Calculated properties

formula  space group  method  interband contribution to ε2 at 3 eV  interband contribution to ε2 at 5 eV
ScWB4  P6/mmm, no. 191  r²SCAN  14  8.5